- GaN (gallium(III) nitride), Ru_i, charge +1, spin 1/2, about Cs symmetry, nucleus: Ru with 6 N at 2.21 to 2.50 Å and 6 Ga at 2.28 to 2.69 Å, part of the defect and with the most spin: hybrid DFT (HSE06) (remark: transition-metal guests' couplings missed their lab check; this charge is never the stable one; the orbital term is left out, and may be large) principal ¹⁰¹Ru hyperfine value (smallest in size) -20.9 MHz, principal ¹⁰¹Ru hyperfine value (middle in size) 66.8 MHz, principal ¹⁰¹Ru hyperfine value (largest in size) 76.0 MHz, core-polarization part of the isotropic ¹⁰¹Ru hyperfine coupling 19.0 MHz